First-principles data

linear response in PBEsol run on LaCoSi3 (space group I4mm) finished: electron-phonon coupling strength = 0.36
linear response in r2SCAN run on AlMo3Zr2 (space group P6_3/mmc) finished: electron-phonon coupling strength = 0.56
linear response in PBEsol run on CuTlInGa3 (space group P4/nmm) finished: electron-phonon coupling strength = 0.78
linear response in r2SCAN run on BaRu2P2 (space group I4/mmm) finished: electron-phonon coupling strength = 0.22
linear response in r2SCAN run on Ir2LiSi (space group Fm-3m) finished: electron-phonon coupling strength = 0.14
linear response in r2SCAN run on AgPd2H2 (space group P3m1) finished: electron-phonon coupling strength = 0.44
linear response in PBEsol run on RhLa2N3 (space group Immm) finished: electron-phonon coupling strength = 0.28
linear response in PBEsol run on AlHgLi2 (space group F-43m) finished: electron-phonon coupling strength = 0.33
linear response in PBEsol run on Be2TiScGe2 (space group P6_3/mmc) finished: electron-phonon coupling strength = 0.31
linear response in PBEsol run on Ir2BaBP (space group I4mm) finished: electron-phonon coupling strength = 0.22
linear response in r2SCAN run on IrLaSi2 (space group Cmcm) finished: electron-phonon coupling strength = 0.63
linear response in PBEsol run on epsilon-InNi finished: electron-phonon coupling strength = 0.18